Calculated properties

low-density a-InGaZnO₄ model with ρ = 4.75 g·cm⁻³, In atom (neighbours O at 2.06, 2.10 and 2.26 Å; nearest metal Zn at 2.76 Å; 2.35 Å from the defect) with the most spin in its sphere at an O vacancy holding one H (charge 0; as H on metal; the missing O was bonded to 2 In and 1 Zn; nearest metals Zn at 1.7 Å, In at 2.3 Å, In at 2.4 Å, Ga at 3.2 Å and Ga at 3.7 Å) / LAK on r²SCAN geometries (remark: a learned potential made the glass; this form is never the stable one in HSE06) / s-orbital spin population in the atom's PAW sphere 0.154 electrons / spin-up minus spin-down p occupancy of the atom's PAW sphere 0.073 electrons / spin-up minus spin-down d occupation in the atom's PAW sphere 0.004 electrons
In-Ga-Zn oxide (amorphous, 1:3:2 metal atomic ratio), O atom (neighbours Ga at 1.84 Å (which has 4 O), Ga at 2.05 Å (6 O), In at 2.16 Å (5 O); 3.23 Å from the defect) at an O vacancy (charge +1; the missing O was bonded to 1 In and 2 Zn; nearest metals In at 2.0 Å, Zn at 2.0 Å, Zn at 2.5 Å, In at 3.4 Å and In at 3.4 Å) / HSE06 on r²SCAN geometries (remark: a learned potential made the glass; this form is never the stable one in HSE06) / s-orbital spin population in the atom's PAW sphere 0.004 electrons / spin-up minus spin-down p occupancy of the atom's PAW sphere 0.047 electrons
In-Ga-Zn oxide (amorphous, 2:1:1 metal atomic ratio), In atom (neighbours O at 2.10, 2.24, 2.26, 2.27, 2.31 and 2.35 Å; nearest metal Ga at 3.10 Å; 4.53 Å from the defect) at an O vacancy (charge +1; the missing O was bonded to 2 In and 1 Ga; nearest metals In at 2.0 Å, In at 2.1 Å, Ga at 2.8 Å, Zn at 3.7 Å and Ga at 3.8 Å) / LAK on r²SCAN geometries (remark: a learned potential made the glass; this form is never the stable one in HSE06) / s-orbital spin population in the atom's PAW sphere 0.001 electrons / spin-up minus spin-down p occupancy of the atom's PAW sphere -0.001 electrons / spin-up minus spin-down d occupation in the atom's PAW sphere 0.000 electrons
amorphous Ga-Zn-O with Ga:Zn = 5:1, Ga atom (neighbours O at 1.84, 1.86, 1.86 and 1.87 Å; nearest metal Zn at 2.82 Å; 5.17 Å from the defect) at an O vacancy holding one H (charge 0; as H on metal; the missing O was bonded to 3 Ga; nearest metals Ga at 1.7 Å, Ga at 2.2 Å, Ga at 2.4 Å, Ga at 3.1 Å and Zn at 3.5 Å) / DFT (r2SCAN) (remark: a learned potential made the glass; this form is never the stable one in HSE06) / s-orbital spin population in the atom's PAW sphere 0.006 electrons / spin-up minus spin-down p occupancy of the atom's PAW sphere 0.004 electrons / spin-up minus spin-down d occupation in the atom's PAW sphere 0.001 electrons
amorphous In-Ga-Zn oxide (In:Ga:Zn = 1:2:1), In atom (neighbours O at 2.05, 2.24, 2.26, 2.29 and 2.57 Å; nearest metal Ga at 2.90 Å; 1.96 Å from the defect) with the most spin in its sphere at an O vacancy (charge +1; the missing O was bonded to 3 In; nearest metals In at 2.0 Å, In at 2.2 Å, In at 2.8 Å, Ga at 3.3 Å and Ga at 3.9 Å) / HSE06 on r²SCAN geometries (remark: a learned potential made the glass; this form is never the stable one in HSE06) / s-orbital spin population in the atom's PAW sphere 0.110 electrons / spin-up minus spin-down p occupancy of the atom's PAW sphere 0.053 electrons / spin-up minus spin-down d occupation in the atom's PAW sphere 0.009 electrons
amorphous In-Zn-O with In:Zn = 1:1, O atom (neighbours Zn at 1.96 Å (which has 4 O), Zn at 2.09 Å (4 O), In at 2.20 Å (6 O), In at 2.40 Å (6 O); H at 2.23 Å; 2.23 Å from the defect) at interstitial H (charge 0; as H on metal; nearest metals Zn at 1.7 Å, Zn at 1.9 Å, Zn at 2.5 Å, Zn at 3.1 Å and Zn at 3.1 Å) / HSE06 on r²SCAN geometries (remark: a learned potential made the glass; the structure isn't a minimum in HSE06; this form is never the stable one in HSE06) / s-orbital spin population in the atom's PAW sphere 0.007 electrons / spin-up minus spin-down p occupancy of the atom's PAW sphere 0.117 electrons
amorphous Ga-Zn-O with Ga:Zn = 2:1, O atom (neighbours Ga at 1.83 Å (which has 4 O), Ga at 1.84 Å (3 O), Zn at 2.07 Å (5 O); 3.01 Å from the defect) at an O vacancy (charge +1; the missing O was bonded to 3 Ga; nearest metals Ga at 1.8 Å, Ga at 1.8 Å, Ga at 2.6 Å, Ga at 3.5 Å and Ga at 3.5 Å) / HSE06 on r²SCAN geometries (remark: a learned potential made the glass; this form is never the stable one in HSE06) / s-orbital spin population in the atom's PAW sphere 0.006 electrons / spin-up minus spin-down p occupancy of the atom's PAW sphere 0.051 electrons
In-Ga-Zn oxide (amorphous, 1:1:2 metal atomic ratio), Ga atom (neighbours O at 1.82, 1.83, 1.85 and 1.88 Å; nearest metal Ga at 3.11 Å; 4.9 Å from the defect) at an O vacancy (charge +1; the missing O was bonded to 1 In, 1 Ga and 2 Zn; nearest metals Zn at 2.2 Å, Ga at 2.3 Å, In at 2.5 Å, Zn at 2.7 Å and Zn at 2.9 Å) / HSE06 on r²SCAN geometries (remark: a learned potential made the glass; this form is never the stable one in HSE06) / s-orbital spin population in the atom's PAW sphere 0.002 electrons / spin-up minus spin-down p occupancy of the atom's PAW sphere 0.002 electrons / spin-up minus spin-down d occupation in the atom's PAW sphere 0.001 electrons
amorphous Ga-Zn-O with Ga:Zn = 1:2, Zn atom (neighbours O at 1.95, 1.95, 1.97 and 2.02 Å; nearest metal Zn at 2.77 Å; 4.14 Å from the defect) at an O vacancy (charge +1; the missing O was bonded to 1 Ga and 2 Zn; nearest metals Ga at 1.7 Å, Zn at 1.9 Å, Zn at 2.3 Å, Ga at 3.0 Å and Ga at 3.5 Å) / HSE06 on r²SCAN geometries (remark: a learned potential made the glass; this form is never the stable one in HSE06) / s-orbital spin population in the atom's PAW sphere 0.001 electrons / spin-up minus spin-down p occupancy of the atom's PAW sphere 0.000 electrons / spin-up minus spin-down d occupation in the atom's PAW sphere 0.001 electrons
amorphous form of Ga₂O₃, Ga atom (neighbours O at 1.90, 1.94, 1.95, 1.97, 1.99 and 2.21 Å; nearest metal Ga at 2.94 Å; 4.88 Å from the defect) at an O vacancy (charge +1; the missing O was bonded to 3 Ga; nearest metals Ga at 1.9 Å, Ga at 2.0 Å, Ga at 2.2 Å, Ga at 3.1 Å and Ga at 3.3 Å) / HSE06 on r²SCAN geometries (remark: a learned potential made the glass; this form is never the stable one in HSE06) / s-orbital spin population in the atom's PAW sphere 0.003 electrons / spin-up minus spin-down p occupancy of the atom's PAW sphere 0.002 electrons / spin-up minus spin-down d occupation in the atom's PAW sphere 0.001 electrons
In-Ga-Zn oxide (amorphous, 1:3:6 metal atomic ratio), O atom (neighbours Ga at 1.86 Å (which has 3 O), Zn at 1.89 Å (4 O), In at 2.11 Å (5 O); 2.93 Å from the defect) at an O vacancy (charge +1; the missing O was bonded to 1 Ga and 3 Zn; nearest metals Ga at 1.7 Å, Zn at 2.1 Å, Zn at 2.4 Å, Zn at 2.7 Å and Zn at 3.3 Å) / HSE06 on r²SCAN geometries (remark: a learned potential made the glass; this form is never the stable one in HSE06) / s-orbital spin population in the atom's PAW sphere 0.008 electrons / spin-up minus spin-down p occupancy of the atom's PAW sphere 0.035 electrons
amorphous In-Zn-O with In:Zn = 1:5, Zn atom (neighbours O at 1.95, 1.95, 1.97 and 2.00 Å; nearest metal Zn at 2.77 Å; 2.76 Å from the defect) at interstitial H (charge 0; as H on metal; nearest metals Zn at 1.7 Å, Zn at 1.7 Å, Zn at 2.6 Å, Zn at 2.8 Å and Zn at 2.9 Å) / DFT (r2SCAN) (remark: a learned potential made the glass; this form is never the stable one in HSE06) / s-orbital spin population in the atom's PAW sphere -0.001 electrons / spin-up minus spin-down p occupancy of the atom's PAW sphere -0.001 electrons / spin-up minus spin-down d occupation in the atom's PAW sphere 0.001 electrons
amorphous In-Zn-O with In:Zn = 1:3, O atom (neighbours Zn at 1.94 Å (which has 4 O), Zn at 1.97 Å (4 O), Zn at 2.00 Å (4 O), In at 2.21 Å (4 O); 2.72 Å from the defect) at an O vacancy (charge +1; the missing O was bonded to 2 In and 2 Zn; nearest metals In at 1.8 Å, Zn at 2.3 Å, In at 2.6 Å, Zn at 3.2 Å and Zn at 3.3 Å) / DFT (r2SCAN) (remark: a learned potential made the glass; it may ionize in a larger cell; this form is never the stable one in HSE06) / s-orbital spin population in the atom's PAW sphere 0.007 electrons / spin-up minus spin-down p occupancy of the atom's PAW sphere 0.056 electrons
amorphous Ga-Zn oxide (Ga:Zn = 1:1), O atom (neighbours Ga at 1.83 Å (which has 3 O), Ga at 1.90 Å (4 O), Zn at 2.14 Å (5 O); 2.95 Å from the defect) at an O vacancy (charge +1; the missing O was bonded to 2 Ga and 1 Zn; nearest metals Ga at 1.9 Å, Zn at 1.9 Å, Ga at 2.5 Å, Zn at 3.0 Å and Ga at 3.4 Å) / LAK on r²SCAN geometries (remark: a learned potential made the glass; this form is never the stable one in HSE06) / s-orbital spin population in the atom's PAW sphere 0.005 electrons / spin-up minus spin-down p occupancy of the atom's PAW sphere 0.076 electrons